Simulation summary

Task: estimate the PBE result for MgCdZn2O4 (Cm).
Answer: min. Cd–1NN distance 2.172 Å and maximum first-shell Cd–neighbour separation r<sub>max</sub> 2.204 Å

Q: What does PBEsol give for PbCdSn<sub>2</sub>S<sub>4</sub> (C2/m, No. 12)?
A: The min. Cd–1NN distance is 2.732 Å and the maximum first-shell Cd–neighbour separation r<sub>max</sub> is 2.760 Å.

Task: estimate the r2SCAN result for ordered CdS<sub>0.5</sub>Te<sub>0.5</sub> (Cm, No. 8).
Answer: min. Cd–1NN distance 2.532 Å and maximum first-shell Cd–neighbour separation r<sub>max</sub> 2.848 Å

Task: estimate the PBE result for MgCdZn<sub>2</sub>S<sub>4</sub> (Pm, No. 6).
Answer: min. Cd–1NN distance 2.545 Å and maximum first-shell Cd–neighbour separation r<sub>max</sub> 2.556 Å

Q: What does LDA give for ordered CdS<sub>0.125</sub>Se<sub>0.875</sub> (Pm, No. 6)?
A: The min. Cd–1NN distance is 2.510 Å and the maximum first-shell Cd–neighbour separation r<sub>max</sub> is 2.619 Å.

Q: What does PBE give for Cd<sub>3</sub>F<sub>2</sub>Br<sub>4</sub> (I4/mmm, No. 139) (at 1.5 GPa) (remark: doubtful)?
A: The min. Cd–1NN distance is 2.137 Å.